Calculated properties

Formula; Case; Method; Remark; Molecular adsorption energy (negative if bound) [eV]
amorphous SiO₂ surface with an OH density of 4.1 nm⁻²; "Mo(CO)6 adsorbed on a full inhibitor layer of CF3COOH (bound by CF3COOH + OH* → C2O2F3* + H2O; 3.4 per nm²), less one molecule per cell,, 1.45 nm² cell"; r2SCAN+rVV10; "not checked against measurements; one patch of a glass that a learned potential made; the slab has a lower form"; -0.68